DFT results

Zr2Ir6B in Fm-3m, (111) surface, 4.6 Å film | PBEsol | near-Fermi-level density of states (DOS, window half-width ≈ 0.2 eV): 0.734 states/eV per atom